Ne (Pm-3n) | r²SCAN+D3(BJ) (remark: doubtful: two programs disagree under rVV10) | volume 18 Å³/atom
W<sub>2</sub>SeS<sub>2</sub>Te (Cm), uniaxially strained by +1% along [001] | r²SCAN+rVV10 | volume 21 Å³/atom
Al<sub>3</sub>AgTi<sub>2</sub> (P3m1) | EAM (force field) | volume 17 Å³/atom
ZnNaRbO<sub>2</sub> (C2/m) | PBEsol | bulk modulus 45 GPa
Rh<sub>3</sub>CoO<sub>8</sub> (R-3m) | rVV10 | volume 11 Å³/atom
RuO2 (P42/mnm), +3% biaxial strain in the (110) plane, other dimensions held | SevenNet-l3i5 (machine-learned potential) | lowest optical phonon at the zone centre (negative if imaginary) 135.4 cm⁻¹
Zn<sub>3</sub>MgSeS<sub>2</sub>Te (Amm2) | PBEsol (remark: doubtful) | mean electronic relative permittivity 6.567 | long-wavelength refractive index (mean over directions) 2.563
Au<sub>2</sub>SrSi<sub>2</sub> (I4/mmm) | r²SCAN+SOC | formation energy -0.5 eV/atom
VPd3 (Pm-3m), +2.25% uniaxial strain along [111], other dimensions held | WC (remark: not the ground state) | magnetic moment 0.3 μB/atom
ordered Nb<sub>0.5</sub>Ta<sub>0.5</sub>Al<sub>3</sub> (P4/mmm) | r2SCAN | volume 16 Å³/atom
Zr<sub>3</sub>SeS<sub>5</sub> (R3), -1% (0001) biaxial strain | rVV10 | energy relative to the unstrained cell 2.211 meV/atom | mean in-plane stress, positive in tension -1.522 GPa
HgAg<sub>2</sub>GeS<sub>4</sub> (I-42m), -2% (001) biaxial strain | r2SCAN | calculated band gap 0.6 eV
AlSc<sub>2</sub>N<sub>3</sub> (P-3m1), (0001) plane strained biaxially by +2.4%, remaining dimensions unchanged | sX-LDA | calculated smallest direct gap 2.858 eV
BeCl<sub>2</sub> (I-42d) | PET-OMat-S (machine-learned potential) | mean lattice thermal conductivity at 300 K 4.169 W/(m K) | lattice thermal conductivity across the c axis at 300 K 3.940 W/(m K) | lattice thermal conductivity along the c axis at 300 K 4.628 W/(m K) | mean lattice thermal conductivity at 300 K with a single isotope of each element 4.266 W/(m K)
Al<sub>2</sub>Pt<sub>3</sub>Mo (P4/mmm) | PBEsol | lowest optical phonon at the zone centre (negative if imaginary) 49.49 cm⁻¹
AgIn<sub>4</sub>LaS<sub>8</sub> (R3m) | PET-OMAD-S (machine-learned potential) | volume 24 Å³/atom